[r²SCAN+rVV10] NaEuCl4 (#13): me* = 7.20 m_0